Calculated properties

## Ir2AgRu4 (Imm2), at 6 GPa
DFT-r2SCAN results
lattice constant a: 2.696 Å
lattice constant b: 3.792 Å
lattice constant c: 19.13 Å
density: 15.22 g/cm³
mean distance to the nearest neighbour: 2.643 Å
shortest distance from Ag to its first shell of neighbours: 2.696 Å

## CaAgTeCl (R-3m)
DFT (LDA) results
remark: doubtful: it includes the strain energy of another functional's geometry
formation energy: -1.42 eV/atom

## PbZrSi2O7 (C2), on the lattice of CaZrSi2O7
vdW-DF results
calculated smallest direct gap: 3.971 eV

## Rb4ZnCdPbSn (Cm)
mBJ results
mean electron effective mass: 0.96 m_e